DFT results

formula	symmetry	theory	largest ω$_{LO}$ among the polar modes [cm^-1]	observed
rubidium silver niobium sulfide Rb$_{2}$AgNbS$_{4}$	#70	r2SCAN and r2SCAN+rVV10	444	-
Mg$_{3}$FeSi$_{2}$O$_{8}$	#26	r2SCAN+U and HSE06	1068	-
barium gold scandium oxide Ba$_{2}$AuScO$_{6}$	#225	DFT-r2SCAN	701	-
NiV(PO4)2	P21/m	PBEsol+U	1269	-
Al(OH)3	P212121	DFT-r2SCAN	3614	-
zincblende beryllium oxide	-	DFT-r2SCAN	1107	BeO (wurtzite, P63mc): zone-centre LO phonon = 1085 cm⁻¹ (single crystal, A1)
TbWO$_{4}$Br	#2	DFT-r2SCAN	997	-
copper scandium sulfide Cu$_{3}$ScS$_{3}$	#148	DFT-r2SCAN	340	-
AgBiOF$_{2}$	#63	DFT-r2SCAN	511	-
gadolinium oxytelluride (Gd$_{2}$O$_{2}$Te)	#139	r2SCAN and PBEsol	527	-
Hf2FePtSb2	I-42d	DFT-r2SCAN	293	-
olivine-type NaEuGeO$_{4}$	-	r2SCAN and HSE06	831	-